Simulation summary

Y_Hf substitutional defect in an Ru(0001)/amorphous HfO₂/Ru(0001) metal-insulator-metal stack, N = 10.5×10¹³ cm⁻², 2.7 Å from the electrode's outermost plane at interface 1, site with 5 O and 3 Ru bonds / DFT-PBEsol (remark: one site in one model; not checked against measurements) / formation energy at the electrode's Fermi level (against hcp Y and hcp Hf) -0.39 eV
amorphous Si3N4 with 4.3 NH2 and 4.3 NH per nm², reaction benzaldehyde → C7H6O* (in which the surface's Si-N bond parts), 1.16 nm² cell / HSE06-D3(BJ)//r2SCAN+rVV10 (remark: not checked against measurements; its edge-sharing tetrahedra may be unusually reactive; one patch of a glass that a learned potential made; the slab has a lower form) / annealed-surface reaction energy, separated reactants to adsorbed products -1.54 eV
bulk SnF₄ crystal (I4/mmm), etch reaction SnF4(s) + 2 PMe3(g) → SnF4(PMe3)2(g) / RPBE//r2SCAN+rVV10 (remark: only r2SCAN+rVV10 has a lab check's verdict) / overall reaction energy per atom removed -1.37 eV
a free-standing (110) film of 8 cation layers cut from cubic (fluorite, Fm-3m) CeO2, with 2 × (O replaced by NH) on each face per 42 Å² cell / r2SCAN+rVV10 (remark: not checked against measurements) / mean cation q_Bader (cation layer 1 from the surface, two-face average) 2.27 e / mean cation q_Bader (cation layer 2 from the surface, two-face average) 2.35 e / mean cation q_Bader (cation layer 3 from the surface, two-face average) 2.38 e / mean cation q_Bader (cation layer 4 from the surface, two-face average) 2.38 e
H/Si(100)-(2×1) (1 ML, one H per dimer atom), Hf atom (bonded to 4 Cl and H) of intact adsorbed HfCl4, coverage 0.85 × 10¹⁴ cm⁻² / r2SCAN ΔSCF on r2SCAN+rVV10 geometries (remark: not checked against measurements; less sure, as electrons probably drifted into a level that the hole pulls down; less sure for a transition metal in a compound) / Hf 4f7/2 BE shift from Hf with 4 bonded Cl neighbors in HfCl₄ vapor -1.80 eV / electronic relaxation part of the hafnium 4f7/2 XPS shift, referenced to Hf attached to 4 Cl in HfCl₄ vapour -1.47 eV
Ga dangling bond (backed by three N) with added H near the interface of SiO2 on the polar faces of Al0.25Ga0.75N, in Al₀.₂₅Ga₀.₇₅N, 0.5 Å from the metal-polar Al₀.₂₅Ga₀.₇₅N(0001)/SiO₂ interface (no. 1) / hybrid DFT (HSE06) (remark: one site in one model; a lower structure may be missing; the passivant doesn't stay bonded at the defect; the defect moves or rebonds away from this site; not checked against measurements) / binding energy with respect to free atomic hydrogen (positive if favorable) for a Fermi level at the Al₀.₂₅Ga₀.₇₅N valence band edge 4.14 eV / binding energy relative to an isolated H atom with the Fermi level at midgap of Al₀.₂₅Ga₀.₇₅N (positive = bound) 2.28 eV
wurtzite AlN with Ca on 8.33% of the cation sites and Hf on 8.33% of the cation sites, (0001) film at +1% biaxial strain, one quasi-random Al40Ca4Hf4N48 cell / DFT (LDA) (remark: the same calculation in r2SCAN+rVV10 missed its lab check) / electromechanical coupling factor kt² 15.4 %
H interstitial near the interface of SiO₂ and Si₀.₇₅Ge₀.₂₅(110) strained to Si, 5.2 Å into the amorphous SiO2 from interface 2, bonded to 1 O at charge +1, bonded to 1 Si at charge -1, Fermi level at the VBM of Si0.75Ge0.25, against H2 molecules / hybrid DFT (HSE06) (remark: one site in one model; not checked against measurements) / formation energy, charge state +1 0.88 eV / formation energy, charge state 0 2.38 eV / formation energy, charge state -1 2.76 eV